Computed values

Formula  Case  Method  Remark  Quadrupole coupling C_Q of ⁶⁷Zn [MHz]
underdense amorphous InGaZnO4 of density 5.24 g/cm³  Zn atom (bonded to 4 O; to 5 O without the defect; 2.29 Å from the defect) at an O vacancy (charge 0; the missing O was bonded to 2 In and 2 Zn; nearest metals In at 1.5 Å, Zn at 2.3 Å, In at 2.3 Å, Zn at 3.3 Å and Ga at 3.4 Å)  HSE06 on r2SCAN geometries  such values missed their lab check; a learned potential made the glass  -24.8